DFT results

ωB97M-V//ωB97X-D3(BJ) gives the gas-phase reaction MoO2Cl2 + C6H5OH → MoO(OC6H5)(OH)Cl2 (second reactant: a molecular model of a phenolic hydroxyl; surface modeled: an oxidised carbon mask, or a resist) a κ_Eck at 100 °C for the highest-lying TS of 4.2, a κ_Eck at 200 °C for the highest-lying TS of 2.3, a κ_Eck at 300 °C for the highest-lying TS of 1.7 and a κ_Eck at 400 °C for the highest-lying TS of 1.5.
PBEsol ΔSCF on HSE06 geometries predicts that an O atom (bonded to 2 Hf at 2.05 to 2.09 Å and 1 La at 2.25 Å; bonded to the added La; 2.0 Å into the monoclinic HfO2 from the interface) at an O vacancy with 2 La in place of 2 Hf beside it (charge 0; 0.9 Å into the monoclinic HfO2 from the interface) in a stack of interface model of monoclinic HfO₂(001) on a-SiO₂ (remark: atoms' shifts narrowly missed their lab check; one small model of the interface; includes a wider rearrangement of the stack) has a shift in the oxygen 1s binding energy from its average in the interior of the monoclinic HfO₂ in the structure without the defect of -0.39 eV, an O 1s binding energy shift due to initial-state effects, taking as reference the mean line inside the defect-free monoclinic HfO₂ layer of -0.39 eV and a final-state contribution to the O 1s core-level shift relative to the average line inside defect-free monoclinic HfO₂ of 0.00 eV.
r²SCAN-D4//PBE0-D3(BJ) predicts that the gas-phase reaction Ti(NMe2)4(py) → Ti(NMe2)4 + pyridine (py: pyridine) (remark: not checked against measurements) has a BDE at 298 K of 28.8 kJ mol⁻¹.
scalar-relativistic CCSD(T) gives an isolated Sr⁰–Tl⁰ atom pair (lowest electronic state found, head-on collision, vs. center-of-mass energy) (remark: not checked against measurements) an apsis of the collision at 300 eV of 0.981 Å, an apsis of the collision at 1000 eV of 0.730 Å and an apsis of the collision at 3000 eV of 0.529 Å.
r2SCAN predicts that Rh on Nb's site at the coherent twin boundary on (112) in Nb (space group Im-3m) (after sliding sideways from the ideal structure) has a Bader charge of Rh at the site nearest the fault plane of -1.48 e, a distance between rhodium and its closest atom, for Rh on the site nearest the fault plane of 2.778 Å, a Q_Bader(Rh), far from the fault of -1.52 e, a d_NN(Rh) far from the fault of 2.819 Å and a relaxation volume far from the fault of -5.7 Å^3.
HSE06 gives Al on Sn's site in rutile SnO2 (space group P42/mnm) (in its lowest form at each charge) (remark: the supercell may bias an open shell's anisotropy; not checked against measurements) a hydrostatic strain-induced shift in formation energy for charge state q = 0 at ΔV/V = -1.5% of -137 meV, a hydrostatic strain-induced shift in formation energy for charge state q = 0 at ΔV/V = +1.5% of 124 meV, a change in defect formation energy at -2% biaxial strain in the (001) plane for charge state 0 of -183 meV, a change in defect formation energy at +2% biaxial strain in the (001) plane for charge state 0 of 118 meV, a ΔE_form (-1% strain, uniaxial stress ∥ [100], q = 0, most stable orientation) of -16 meV and a ΔE_form (+1% strain, uniaxial stress ∥ [100], q = 0, most stable orientation) of 15 meV.
HSE06 predicts that an O atom (bonded to 2 Si at 1.61 to 1.68 Å with an angle of 134°; 3.3 Å from the defect's centre; 0.8 Å into the amorphous SiO2 from the interface) at a Si dangling bond (backed by two Si and one Ge) (charge -1; 0.5 Å into the Si0.5Ge0.5 from the interface) in a stack of SiO2 on Si0.5Ge0.5(001) strained to Si (remark: one small model of the interface; the alloy is an ordered stand-in) has an O IAO charge (ground state) of -0.90 e.
HISS gives an H2O impurity (one molecule, intact or as two OH) in underdense amorphous InGaZnO₄ (5.24 g/cm³) (at a site beside a void where it rests at charge 0 as two hydroxyls, with O bonded to Zn at 2.04 Å, In at 2.21 Å, Zn at 2.27 Å, and O bonded to Zn at 1.98 Å, In at 2.15 Å, Fermi level at the conduction band minimum, against water vapour) (remark: a learned potential made the glass; not checked against measurements, and a related check on crystals missed; without dispersion; one site in one model) a formation energy in charge state 0 of -1.36 eV.
RPBE on rescaled rev-vdW-DF2 geometries gives B in place of one Al atom in the top plane of the Al-terminated θ-CuAl2(001) surface (B relaxes off the site) (remark: the same calculation in rev-vdW-DF2 missed its lab check on pure metals) a substitution energy of B for Al (B referenced to gas-phase BH₃ minus 3/2 H₂, Al to solid Al) of 0.46 eV.
r2SCAN predicts that La-doped monoclinic ZrO₂ (P21/c) with La on 18.8% of cation sites and charge-compensating vacancies on 4.69% of O sites (cell and ions relaxed to zero stress, single Zr₂₆La₆O₆₁ SQS cell) (remark: not checked against measurements) has an orientationally averaged ε_∞ of 4.68.
PBEsol (partly with r²SCAN force constants) + T-matrix and Boltzmann transport predicts that the point defect Sc_Ga in α-gallium mononitride (direction-averaged, at a neutral defect density of 1e20 cm^-3) (remark: the same calculation in r2SCAN missed its lab check; from a small supercell, whose images affect the defect strongly) has a lattice thermal conductivity κ_L at 300 K in the mass-only approximation for defect scattering of 187 W/mK and a phonon thermal conductivity at 300 K with defect-induced force-constant changes but no mass difference of 170 W/mK.
r²SCAN+rVV10 gives a (110) slab in vacuum with 3 cation layers cleaved from bulk rock-salt MgO (space group Fm-3m) (adsorbate-free) (remark: not checked against measurements) an average bond length in cation layer 1 from the surface (averaged over both surfaces) of 2.057 Å and an average bond length in cation layer 2 from the surface (averaged over both surfaces) of 2.074 Å.
HSE06//r²SCAN+rVV10 predicts that the reaction Cl(surface) + 1/2 F2(g) → F(surface) + 1/2 Cl2(g) on silicon (111), monolayer chlorine-terminated (one Cl per top Si atom), after 5.2 Cl per nm² are replaced by fluorine (surface area of 1.15 nm² per cell) (remark: r2SCAN+rVV10 missed its lab check on metals) has a mean reaction energy between zero coverage and this coverage of -2.15 eV.
DLPNO-CCSD(T)/CBS//B3LYP-D4 plus ωB97M-V/SMD solvation predicts that SiF₃–OSi(OH)₃ + H2O (aqueous Si–O cleavage, SiO₂ cluster model) (pure water, 3 explicit water molecules added, via the associative pathway) (remark: this method missed its lab check) has a ΔG of the reactant complex vs. separated reactants (25 °C) of 12.5 kJ mol⁻¹, a ΔG of TS1 for Si-O bond formation at 25 °C with respect to the separate reactants of 27.6 kJ mol⁻¹, a ΔG for forming the first intermediate, an adduct, from the separate reactants at 25 °C of 16.1 kJ mol⁻¹, a ΔG of the second intermediate vs. separated reactants (adduct, 25 °C) of 21.6 kJ mol⁻¹, a Gibbs free energy of TS3 (H transfer) relative to the separated reactants at 25 °C of 42.0 kJ mol⁻¹ and a Gibbs free energy of the third intermediate (adduct) relative to the separated reactants at 25 °C of 36.5 kJ mol⁻¹.
ωB97M-V//ωB97X-D3(BJ) predicts that anion dissociation (S₂F₂⁻ → SSF⁻ + F, gas phase) (parent molecule: disulfur difluoride) (remark: not checked against measurements) has a 0 K dissociation energy of 2.45 eV.
r2SCAN gives the point defect Coᵢ in monoclinic hafnium dioxide (space group P2₁/c) (net spin moment: 1 μB for charge -2, 0 μB for charge -3) (remark: one charge is never the lowest (negative U); may be a broken-symmetry spin state; such barriers missed their lab check, and real ones can be far lower) a classical electron trapping barrier from configuration-coordinate potential energy curves, defect charge -2 before capture of 0.07 eV and a Marcus barrier for electron capture in charge state -2 of 0.07 eV.
PBE0-D3(BJ)//ωB97X-D3(BJ) (ωB97X-V for some structures) gives the gas-phase oxidative addition Ru(PhEt) + CH3OH → RuH(CH3O)(PhEt) (PhEt: ethylbenzene) (remark: the same calculation in ωB97M-V missed its lab check on activation energies) an enthalpy of activation at 298 K (singlet pathway, from separated reactants) of -6.2 kJ mol⁻¹.
ωB97M-V/SMD//B3LYP-D4 with no outer waters predicts that the aqueous equilibrium [VF6]⁻ + F⁻ ⇌ [VF7]²⁻ (remark: this method missed its lab check; the method's mean absolute error on like measurements is 8.1 log units) has a binding constant expressed as log10 K at 25 °C of -7.7 and a ΔG° of reaction at 25 °C of 44.1 kJ mol⁻¹.
LAK on r²SCAN geometries gives an In atom (bonded to 6 O; to 5 O without the defect; 3.79 Å from the defect) at an O vacancy (charge +2; the missing O was bonded to 2 In and 1 Ga; nearest metals In at 2.3 Å, Ga at 2.4 Å, In at 2.4 Å, In at 2.7 Å and Ga at 3.5 Å) in amorphous InGaZnO_x (In/Ga/Zn molar ratio 2/1/1) (remark: such values missed their lab check, which had only other elements; a learned potential made the glass; includes a lasting rearrangement of the glass) an indium-115 quadrupolar coupling C_Q of 180 MHz.
r2SCAN gives P42/mnm SnO₂ containing 5.7×10²⁰ W atoms/cm³ in place of 2.08% of the Sn atoms (neutral dopants in a periodic supercell, undoped r2SCAN lattice parameters, without SOC) (remark: not checked against measurements) a valence-band shift ΔE_v relative to the undoped crystal, aligned at the host cores of -0.023 eV, a band-unfolding weight of the VBM state of 98 %, a tungsten character of the valence band edge of 0.0 %, an energy of the minority-spin valence band edge relative to the majority-spin edge of 0.000 eV, a ΔE_CBM (doped minus undoped, host cores aligned) of 0.037 eV and a CBM spectral weight of 93 %.
PW6B95-D3(BJ)//ωB97X-D3(BJ) gives the gas-phase reaction WCl5 + Si(OCH3)(OSiH3)3 → W(OSi(OSiH3)3)Cl4 + CH3Cl (second reactant: a molecular model of a methoxy group; surface modeled: silica) (remark: not checked against measurements; strong spin-orbit coupling is left out) a transition-state enthalpy at 298 K (relative to the separated reactants, doublet path, step 1 of 2) of 62.1 kJ/mol.
LAK on r²SCAN geometries gives a Zn atom (bonded to 4 O; 2.60 Å from the defect) at interstitial H (charge +1; as a hydroxyl; nearest metals Zn at 2.6 Å, Zn at 2.7 Å, Zn at 2.8 Å, Zn at 3.0 Å and Zn at 3.0 Å) in amorphous Ga-Zn oxide (Ga:Zn = 1:5) (remark: such values missed their lab check; a learned potential made the glass; includes a lasting rearrangement of the glass) a ⁶⁷Zn C_Q of -22.8 MHz.
ωB97M-V//ωB97X-D3(BJ) gives the gas-phase dissociation CF2ClBr → CF2Br + Cl (remark: not checked against measurements) a bond cleavage energy at 0 K of 3.49 eV.
DD-PBE0 on r²SCAN geometries gives an extra Ca atom in amorphous SiO2 of ordinary density, built by bond switching (charge +1, Fermi level at mid-gap, mean over cells' lowest sites) (remark: not checked against measurements; the glass is a bond-switching model) a solution energy (atomic Ca reference) of -2.91 eV.
scalar-relativistic r²SCAN gives an isolated Cu⁰–Xe⁰ atom pair (lowest electronic state found, interaction energy divided by the bare nuclear Coulomb repulsion) (remark: not checked against measurements) a screening function Φ(R = 1.3 Å) of 0.00245, a screening function Φ(R = 1.4 Å) of 0.00172, a screening function Φ(R = 1.5 Å) of 0.00120, a screening function Φ(R = 1.6 Å) of 0.000825, a screening function Φ(R = 1.8 Å) of 0.000371 and a screening function Φ(R = 2 Å) of 0.000150.
CCSD(T) with measured sublimation enthalpies and rev-vdW-DF2's formation energy of the solid gives MoSi₂(s) formation via MoBr₄(g) + 2 Si₂H₆(g) → MoSi₂(s) + 2 SiBr₂(g) + 6 H₂(g) a reaction enthalpy at 298 K of -2.51 eV.
LDA predicts that Al₀.₆₇Sc₀.₃₃N (wurtzite), B content 8.33% of cation sites ((0001) thin film under +3% biaxial strain, one quasirandom Al₂₈Sc₁₆B₄N₄₈ supercell) (remark: the same calculation in HSE06 missed its lab check) has a calculated VBM–CBM gap (counting any defect levels) of 1.9 eV.
r²SCAN+rVV10 predicts that a shorted SrRuO₃(001)/PbTiO₃(001)/SrRuO₃(001) MFM stack (tetragonal P4mm ferroelectric, SrO electrode termination) (film: 17 cation layers, termination: TiO₂, biaxial strain: -1%, electrodes: SrRuO₃ (cubic perovskite) strained to the film, model: abrupt single-domain) (remark: not checked against measurements) has a minimum in-plane principal strain applied to the electrode to match the film (positive for tension) of -2.0 % and a major principal strain imposed on the electrode to fit the film (positive in tension) of -2.0 %.
TASK on r²SCAN geometries gives SnO₂ (P42/mnm) doped on the O site at an atomic ratio F/(F+O) of 2.08% (1.1×10²¹ cm⁻³) (neutral dopants in a periodic supercell, undoped r2SCAN lattice parameters, without SOC) (remark: the same calculation in HSE06 missed its lab check) an optical effective mass along the c axis (undoped host, rigid bands, same electron concentration) of 0.366 m_e and a conductivity effective mass perpendicular to c (pristine host, rigid-band model, same electron density) of 0.442 m_e.
LDA on r²SCAN+rVV10 geometries predicts that a (2̄01)-oriented freestanding β-Ga₂O₃ (C2/m) film 6 cation layers thick (2×1 slab supercell, top and bottom each binding 2 NH₃ per 45 Å² cell, (hkl) in the 12.2 × 3.0 × 5.8 Å setting) (remark: not checked against measurements; sensitive to the arrangement of H) has an absolute vacuum-level difference between the two surfaces of 0.01 eV.
TASK predicts that H_i near the interface of Al₀.₂₅Ga₀.₇₅As grown pseudomorphically on GaAs(001) (5.6 Å into the Al0.25Ga0.75As from interface 1, bonded to 1 As + 1 Ga at charge +1, bonded to 1 Al at charge -1) (remark: one site in one model; the same calculation in HSE06 missed its lab check) has a trap energy E_T − E_V for the +1/-1 transition, with respect to the GaAs valence band of 0.63 eV.
ωB97M-V/C-PCM//B3LYP-D4 predicts that H₃O⁺-assisted cleavage of the Ga–O bond by HF in water for the Ga(OH)F(H₂O)-OGa(OH)₂(H₂O) cluster model of Ga₂O₃ (explicit solvation by 3 extra waters, 1 molar etchant in preassociated form, bond from metal to entering group formed first) (remark: this method missed its lab check; the metal has fewer neighbors than in many solids, so may react far more easily than its film; the metal may hold too few waters; ωB97M-V's barriers on metals are below measured ones; forms with a further bridge, which can be much lower, were left out) has an overall free-energy barrier ΔG‡ (25 °C, largest climb from the reactants or any earlier minimum) of 72.1 kJ mol⁻¹ and a log10 of the per-bond transition state theory rate in s⁻¹ at 25 °C with 1 M preformed etchant complex of 0.2.